{"formula": "Sr2PdCu3As4", "sg": "P-4m2", "xc": "r2SCAN", "average Sr Bader charge [e]": 1.42, "average Pd Bader charge [e]": -0.37, "average Cu Bader charge [e]": 0.07, "average As Bader charge [e]": -0.67}
{"formula": "LaMnSi", "sg": "P4/nmm", "xc": "r2SCAN", "average La Bader charge [e]": 1.15, "average Mn Bader charge [e]": 0.36, "average Si Bader charge [e]": -1.51}
{"formula": "RbNaInI3", "sg": "P21/m", "xc": "r2SCAN+rVV10", "average Rb Bader charge [e]": 0.83, "average Na Bader charge [e]": 0.86, "average In Bader charge [e]": 0.53, "average I Bader charge [e]": -0.74}
{"formula": "Hf6CoZn5", "sg": "Immm", "xc": "r2SCAN", "average Hf Bader charge [e]": 1.13, "average Co Bader charge [e]": -1.29, "average Zn Bader charge [e]": -1.09}
{"formula": "Rb2RuBr4F2", "sg": "C2/m", "xc": "r2SCAN+rVV10", "average Rb Bader charge [e]": 0.86, "average Ru Bader charge [e]": 1.52, "average Br Bader charge [e]": -0.49, "average F Bader charge [e]": -0.64}
{"formula": "Tm2Zn17", "sg": "R-3m", "xc": "r2SCAN", "average Tm Bader charge [e]": 1.56, "average Zn Bader charge [e]": -0.18}
{"formula": "Ba2Ca(BO3)2", "sg": "R-3m", "xc": "r2SCAN", "average Ba Bader charge [e]": 1.61, "average Ca Bader charge [e]": 1.60, "average B Bader charge [e]": 2.39, "average O Bader charge [e]": -1.60}
{"formula": "Ba3Ca2Au4", "sg": "C2/m", "xc": "r2SCAN", "average Ba Bader charge [e]": 1.18, "average Ca Bader charge [e]": 1.27, "average Au Bader charge [e]": -1.52}